Simulation summary

formula & case & theory & adsorbate-induced vacuum level shift relative to the adsorbate-free surface [eV] \\
\hline
α-cristobalite SiO2(101) slab with single (Q3) silanols at a coverage of 4.9 nm⁻² & intact adsorbed AsEt3, θ = 0.61 nm⁻² & r²SCAN on r²SCAN+rVV10 geometries & -0.42 \\